DFT results

PET-OMat-S (machine-learned potential) gives MgLaNi2P2 (P-3m1) a heat of formation of -0.90 eV/atom.
r2SCAN meta-GGA gives K7NbAs4 (Pmn21) a heat of formation of -0.64 eV/atom.
GGA-PBEsol gives neutral V_Sr (next to 12 Al and 4 Sr) in trigonal ordered Sr0.75Ca0.25Al2 (P3m1) (36 atoms per supercell) a D(E) averaged from about 0.4 eV below to about 0.4 eV above E_F of 0.506 states/eV per atom.
GGA-PBEsol predicts that the (110) tetragonal O4TiW surface (I41md) (9.5 Å thick film) has a γ_surf of 1.02 J/m².
HSE06 hybrid DFT predicts that the (100) monoclinic Ni5O8 surface (C2/m) (4.5 Å thick film) (remark: not the ground state) has a largest local magnetic moment (spin contribution) of 1.595 Bohr magnetons.
HISS gives triclinic Cd4MgS3Se2 (P1) a calculated widest DOS gap near the Fermi level E_F of 2.194 eV and a calculated gap between the highest occupied and lowest unoccupied levels of 2.194 eV.
LDA+U gives rhombohedral C2CdCoO6 (R-3) a largest local magnetic moment (spin contribution) of 2.725 Bohr magnetons.
HISS predicts that Au_Ir (site 4 of 4) in monoclinic barium iridate (C2/m) (1 out of 6) has a net magnetic moment of the simulation cell (spin only) of 4 Bohr magnetons and a largest local magnetic moment (spin contribution) of 0.922 Bohr magnetons.